Calculated properties

Crystal  Symmetry  Case  Method  Remark  Result
monoclinic HfO2  P21/c  Tc on Hf's site, net spin 2 μB at charge +1 and 3 μB at charge 0  DD-r²SCAN  from an extrapolated curve; such barriers missed their lab check, and real ones can be far lower  classical electron capture barrier at charge +1 from the configuration coordinate diagram 1.91 eV
InGaZnO4  P2/m, no. 10  complex formed by F at an interstitial site and H at an interstitial site (F_i–H_i), ordered-cation model, N↑ − N↓ equivalent to 2 μB at q = +2 and 1 μB at q = +1  HISS  the same atoms are lower as another defect; such barriers missed their lab check, and real ones can be far lower  classical thermal barrier for hole capture from the 1D configuration-coordinate model, starting charge state +1 0.12 eV
c-Si  -  complex formed by H at an interstitial site and O at an interstitial site (H_i–O_i), N↑ − N↓ equivalent to 0 μB at q = +1 and 1 μB at q = 0  HISS  one charge is never the lowest (negative U); from an extrapolated curve; such barriers missed their lab check, and real ones can be far lower  classical electron capture barrier at charge +1 from the configuration coordinate diagram 0.12 eV
4H-SiC  -  Cr-for-Si substitution (Cr_Si), at the k site of Si, total magnetic moment 2 μ_B for q = 0 and 3 μ_B for q = -1  HISS  from an extrapolated curve; such barriers missed their lab check, and real ones can be far lower  classical electron capture barrier at charge 0 from the configuration coordinate diagram 0.34 eV
β-Si3N4  -  complex formed by a Mg-for-Si substitution and a missing N atom (Mg_Si–v_N), N site surrounded by 3 Si atoms averaging 1.73 Å away, m_tot(q = -1) = 0 μB, m_tot(q = -2) = 1 μB  DD-r²SCAN  from an extrapolated curve; such barriers missed their lab check, and real ones can be far lower  classical electron capture barrier at charge -1 from the configuration coordinate diagram 0.29 eV
low quartz (SiO2)  -  Ge-for-Si substitution (Ge_Si), N↑ − N↓ equivalent to 0 μB at q = 0 and 1 μB at q = -1  HISS  the same atoms are lower as another defect; one vibration describes it poorly; from an extrapolated curve; such barriers missed their lab check, and real ones can be far lower  classical electron capture barrier at charge 0 from the configuration coordinate diagram 0.46 eV; nonradiative electron capture barrier in the Marcus approximation, charge state 0 before capture 0.39 eV; Marcus barrier height for hole trapping at the defect with charge -1 2.36 eV
wurtzite GaN  -  W at an interstitial site (W_i), N↑ − N↓ equivalent to 1 μB at q = +1 and 0 μB at q = 0  DFT-r2SCAN  the same atoms are lower as another defect; such barriers missed their lab check, and real ones can be far lower  classical electron capture barrier at charge +1 from the configuration coordinate diagram 0.08 eV; nonradiative electron capture barrier in the Marcus approximation, charge state +1 before capture 0.08 eV; Marcus barrier height for hole trapping at the defect with charge 0 1.42 eV
beta-Ga2O3  C2/m, no. 12  N at an interstitial site (N_i), μ_tot(q = +2) = 1 μB, μ_tot(q = +1) = 2 μB, q = +2 in a metastable atomic configuration  DFT-HSE06  such barriers missed their lab check, and real ones can be far lower  classical electron capture barrier at charge +2 from the configuration coordinate diagram 0.28 eV; nonradiative electron capture barrier in the Marcus approximation, charge state +2 before capture 0.18 eV